First-principles data

α-cristobalite SiO2(101) with 4.9 single silanols per nm², reaction O-SiI3* + H → O-SiI2* + HI (ligand's removal by a hydrogen atom; following O-H* + SiI4 → O-SiI3* + HI; the grafted Si is bonded to one O of the surface), 1.63 nm² cell by r²SCAN+rVV10 => zero-point correction to the reaction energy (from the separated reactants to the separated products) 0.11 eV
amorphous InGaZnO4 (cooled at 270 K/ps), In atom (neighbours O at 2.06, 2.12, 2.15, 2.29, 2.31 and 2.45 Å; nearest metal Zn at 2.93 Å; 3.43 Å from the defect) at interstitial H (charge +1; as a hydroxyl; nearest metals Zn at 2.5 Å, Ga at 2.6 Å, In at 2.6 Å, Zn at 2.9 Å and In at 3.1 Å) by r2SCAN (remark: such values missed their lab check, which had only other elements; a learned potential made the glass) => quadrupole coupling C_Q of ¹¹⁵In 307 MHz, field-gradient asymmetry η 0.86